DFT results

DD-PBE0 on HSE06 geometries predicts that Bi on La's site in hexagonal La2O3 in P-3m1 (charge +1, spin 1/2, about C3v symmetry, nucleus: La with 7 O at 2.38 to 2.75 Å, 5.32 Å from the atom with the most spin, mean of 3 alike) (remark: this charge is never the stable one; the isotropic part lacks core polarization) has an isotropic HFCC for lanthanum-139 of 8.50 MHz and a lanthanum-139 axial hyperfine parameter b (with A∥ = a + 2b) of 3.44 MHz.